Crystal	Case	Functional	Remark	Atoms-in-molecules (AIM) charge on the As undergoing attack [e]	Bader charge on the leaving As atom [e]
As$_{2}$Se$_{3}$ with an amorphous structure	reaction As-As + HCl → As-Cl + H-As of one molecule with one As-As bond, at one 2.5 Å bond picked as typical, with the attacked As bonded to 2 Se and 1 As, and the leaving As to 2 Se and 1 As at angles of 89° and 101° to the bond, before the molecule comes	r²SCAN+rVV10	a learned potential made the glass	0.32	0.38